DFT results

Compound & Symmetry & System & Method & Remark & Result \\
\hline
PtNi2CuAl4(110) surface & P4mm & 8.2 Å film & HSE06 & - & calculated band gap 0.00 eV \\
Ta3NbV6Si6 & Amm2 & Sn substituting for Ta (next to 5 Si, 2 Ta and 8 V), 1 in 6 & HSE06 & - & density of states within about 0.4 eV of the Fermi level 0.441 states/eV per atom \\
ZrSn3O8 & I-42m & - & MACE-MPA-0 (machine-learned potential) & doubtful: the cell and its end members may not have kept one structure & energy of mixing from ZrO2 and SnO2 in the P42/nmc structure 5.011 meV/atom \\
La2Ir3CuAl4 & C222 & neutral Al self-interstitial (Al_i), 30-atom cell, from the pure elements & PET-OMAD-S (machine-learned potential) & - & formation energy 0.69 eV \\
MgYPdAu & F-43m & (110) surface, 9.6 Å film & PET-OMAD-S (machine-learned potential) & - & surface energy 0.97 J/m² \\
RuPb2 & I4/mcm & - & OFR2 & - & volume 21.4 Å³ per atom \\
AuAl(010) surface & Pnma & 8.8 Å film & r2SCAN & doubtful & density of states within about 0.2 eV of the Fermi level 0.243 states/eV per atom \\
Ga6Ge5 & R-3c & neutral vacancy on the Ge sublattice (V_Ge) (6-fold site), 44-atom cell, Ga-rich & GAM & doubtful: it includes the strain energy of another functional's geometry & formation energy 1.03 eV \\
NaTaN2 & I-42d & - & vdW-DF3-opt1 & - & formation energy -1.08 eV per atom \\
BaRuIrGe2(100) surface & I-4m2 & 8.5 Å film & vdW-DF2 & doubtful: it includes the strain energy of another functional's geometry & surface energy 1.09 J/m² \\
Co5NiIn2 & I4/mmm & - & RPA@PBEsol & doubtful: it includes the strain energy of another functional's geometry & formation energy 0.14 eV per atom \\
chalcopyrite ZnSnP2 & I-42d & Co substituting for Zn, 25% Co & SOGGA & doubtful & net spin moment of the cell 0.350 μB; largest spin moment on one atom 0.213 μB \\
tetragonal perovskite potassium niobium oxide & - & Cs at the K position (Cs_K), 1 in 8 & DD-r2SCANH & - & calculated widest gap near the Fermi level 3.498 eV; calculated gap between filled and empty levels 3.498 eV \\
Ti2TaGe2(100) surface & P4/mbm & 13.5 Å film & r2SCAN & - & surface energy 2.49 J/m² \\
Ba3Bi4O12 & Im-3 & neutral vacancy on the Ba sublattice (V_Ba), 38-atom cell, from the pure elements & HSE06 & doubtful: it includes the strain energy of another functional's geometry & formation energy 8.20 eV \\
AgVF6 & C2/m & (100) surface, 11.8 Å film & HSEsol+SOC & - & calculated band gap 2.08 eV \\
Sc2AlSi2 & P4/mbm & (100) surface, 9.8 Å film & r2SCAN+rVV10 & doubtful & density of states within about 0.2 eV of the Fermi level 0.591 states/eV per atom \\
AgAu3Cu2Ga4 & Amm2 & - & PET-OMat-S (machine-learned potential) & - & highest zone-centre vibration of the computed cell 216.4 cm⁻¹; energy of mixing from Ag2CuGa2 and Au2CuGa2 in the I4mm structure -2.951 meV/atom \\
WMo2Co2 & I4mm & (110) surface, 8.8 Å film & HSE06 & - & density of states within about 0.2 eV of the Fermi level 0.379 states/eV per atom; spin polarisation near the Fermi level 18.28 %; largest spin moment on one atom 1.827 μB \\
Mo2Al(10-11) surface & P-3m1 & 11.0 Å film & HSE12s & - & work function 3.85 eV \\
LaGa2 & Fd-3m & - & N12-SX & - & density of states within about 0.4 eV of the Fermi level 0.379 states/eV per atom \\
Cu2HgGeSSe3 & Cm & (010) surface, 8.0 Å film & HSE06 & - & calculated smallest direct gap 1.933 eV \\
V3PdCu(110) surface & I4mm & 6.4 Å film & optPBE-vdW & - & density of states within about 0.2 eV of the Fermi level 1.078 states/eV per atom \\
HfTa3N6 & P21/m & C at the N position (C_N) (site 6 of 6), 1 in 24 & r2SCAN & - & lattice constant a 8.550 Å; lattice constant b 3.080 Å; lattice constant c 8.714 Å; mean distance from the doped site to its 6 nearest neighbours 2.260 Å; change in volume per atom 0.306 % \\
InSnBr3 & R-3 & (10-10) surface, 8.9 Å film & PBEsol & - & surface energy 0.11 J/m² \\
Pd3In & Pm-3m & Li substituting for In, 1 in 8 & r2SCAN & - & density of states within about 0.4 eV of the Fermi level 0.747 states/eV per atom \\
ZrGe3 & Cmcm & (001) surface, 11.5 Å film & HSE06 & - & work function 4.33 eV \\
NaTiS2 (sodium titanium disulfide) & - & film, in (11-20) orientation,, about 10 Å thick & HSE06 & - & work function 3.64 eV \\
Sc8As3Se4 & C2/m & Ga substituting for As (site 2 of 2), 1 in 6 & r2SCAN & - & density of states within about 0.4 eV of the Fermi level 0.450 states/eV per atom \\
MgCd2HgS4 & Pm & Sb at the Mg position (Sb_Mg), 1 in 4 & HSE06 & doubtful: it includes the strain energy of another functional's geometry & substitution energy 4.76 eV \\
Ba2ThCu2Se5 & C2/m & - & PBEsol & - & bulk modulus 48 GPa \\
Hf2NiCu3Ga2(11-20) surface & P3m1 & 10.3 Å film & r2SCAN+rVV10 & - & density of states within about 0.2 eV of the Fermi level 0.567 states/eV per atom \\